DFT results

At the LDA level, tetragonal Ag9Cu (space group P4/m) shows a DOS within ~0.2 eV of EF of 0.270 states/eV per atom. At the HSE06 level, tetragonal BNi4Pb (space group P4/mmm) (remark: without LO-TO splitting) shows a highest-frequency Γ mode without LO–TO splitting of 489 1/cm. According to PBEsol, tetragonal FePdPt6 (space group P4/mmm) has a volume of 14.6 Å3/atom. At the HSE06 level, monoclinic barium orthosilicate (space group P21/m) (biaxial ε∥ = -1.2%, (100) plane) shows a calculated electronic band gap of 6.10 eV. According to r2SCAN-L, triclinic GeHgLi2S3Se (space group P1) (P1-ordered, unlike-pair fraction 67%) (remark: doubtful: it includes the strain energy of another functional's geometry) has a ΔE vs. Cm order of 6.291 meV per atom. According to optB88-vdW, cubic tantalum arsenide (space group Fm-3m) has a volume of 18.5 Å3/atom. According to r2SCAN+D3(BJ), monoclinic C20H8S2 (space group P21/c) (at p = 3 GPa) has a volume strain εV of -12.68 %. At the r2SCAN level, UPdAs2 (space group P4/nmm) shows a volume of 19.4 Å3/atom. At the optB88-vdW level, AuGe4GaSb4 (space group P2) (at 3 GPa) shows a DOS within ~0.2 eV of EF of 0.470 states/eV per atom. According to HSE06+D3(BJ), triclinic C2H5AsO2 (space group P1) (at p = 4 GPa) has a calculated direct band gap of 5.373 eV. According to PBEsol+DMFT, VHg (space group P21/m) has a maximum long-time d-shell magnetic moment in the paramagnetic phase of 0.534 μ_B, a largest instantaneous d-shell moment m_inst of 2.007 μ_B and a quasiparticle mass renormalization of 1.537. At the rVV10 level, monoclinic S4ScTa (space group P2/m) ((100) in-plane biaxial strain of +2.4%, no out-of-plane cell relaxation) (remark: doubtful: the gap is so narrow that the bands may be crossed or inverted) shows a calculated electronic band gap of 0.12 eV. According to PBEsol, monoclinic CeK3S8Sb2 (space group P21/c) has a volume of 29.6 Å3/atom. According to LAK, trigonal AsGaIn5Sb5 (space group P3m1) has a calculated electronic band gap of 0.00 eV. According to r2SCAN, monoclinic Al4Co2Cu (space group C2/m) has a heat of formation of -0.12 eV per atom. At the PET-MAD-S 1.6 (machine-learned potential) level, rhombohedral ordered Sn0.4Ge0.6Se0.6Te0.4 (space group R-3m) (remark: without LO-TO splitting) shows a highest-frequency Γ mode without LO–TO splitting of 182 1/cm. According to PBEsol, Ti3Mo5 (space group P4/mmm) (on the lattice of Ti3Co5) has a DOS within ~0.2 eV of EF of 0.764 states/eV per atom, a polycrystalline shear modulus in the Voigt-Reuss-Hill approximation of 108.3 GPa, a Hill-averaged Young's modulus of 301.4 GPa, an elastic modulus C11 of 668.8 GPa, an elastic modulus C12 of 330.2 GPa and an elastic modulus C13 of 368.1 GPa. At the PET-OMat-S (machine-learned potential) level, stannite Cu2HgGeS4 (space group I-42m) (+1% biaxial strain in the (100) plane) shows an E_strain of 0.927 meV per atom and a mean biaxial stress (tension positive) of 0.717 GPa. According to CAM-B3LYP, 8H-SiC (space group P63mc) has a calculated direct band gap of 7.170 eV and a median optical transition energy of 12.07 eV. Experiment gives SiC (cubic, F-43m) a smallest direct gap of 6.0 eV (300 K). At the SevenNet-l3i5 (machine-learned potential) level, tetragonal EuIr2Sb2 (space group I4/mmm) shows a lowest optical phonon frequency at Γ (imaginary shown as negative) of 51.13 1/cm. According to PBEsol, cubic CaLa2O4 (space group Fd-3m) (remark: without LO-TO splitting) has a highest-frequency Γ mode without LO–TO splitting of 478 1/cm. According to LDA, trigonal K2O7PbSn2Sr (space group P3) has a calculated direct band gap of 2.855 eV. At the PET-OMat-S (machine-learned potential) level, Ti3FeCu (space group Fmmm) shows a polycrystalline shear modulus in the Voigt-Reuss-Hill approximation of 23.54 GPa, a Hill-averaged Young's modulus of 65.93 GPa, a Voigt-Reuss-Hill Poisson ratio ν_VRH of 0.400, a polycrystalline P-wave velocity of 4.975 km s⁻¹, a S-wave velocity of the polycrystalline material of 2.029 km s⁻¹ and an elastic Debye temperature θD of 275.6 K. According to SevenNet-l3i5 (machine-learned potential), Ti2N2Se (space group P63/mmc) has a bulk modulus of 151 GPa. At the SCAN level, orthorhombic tungsten digermanide (space group Pnma) shows a DOS within ~0.4 eV of EF of 0.122 states/eV per atom. At the r2SCAN level, rhombohedral NaO4U (space group R-3m) shows a lowest optical phonon frequency at Γ (imaginary shown as negative) of 123.5 1/cm. At the PET-MAD-S 1.6+D3(BJ) (machine-learned potential) level, Cu2ZnSiTe3S (space group Pc) shows a heat of formation of -0.31 eV per atom. According to DD-RSH-CAM, monoclinic C2H6Hg (space group P21/c) has a calculated electronic band gap of 6.94 eV. According to r2SCAN, PtAuIn3 (space group P2/m) has a density of 11.49 g/cm3, an average distance from each atom to its closest neighbor of 2.756 Å, a cell parameter a of 5.706 Å, a unit-cell parameter b of 4.582 Å, a unit cell dimension c of 8.146 Å and a β angle of the conventional unit cell of 92.03 degrees. At the PBEsol level, BaSrNi2Zn2Ge4 (space group C222) (at 4 GPa) shows a DOS within ~0.2 eV of EF of 0.477 states/eV per atom. At the r2SCAN+rVV10 level, trigonal manganese thiogallate (space group P-3m1) (remark: not the ground state) shows a magnetic moment of 0.71 μB/atom. At the PET-OMAD-S (machine-learned potential) level, Cs2SiH6 (space group Fm-3m) (+1% uniaxial strain along [001]) shows a volume of 16.3 Å3/atom.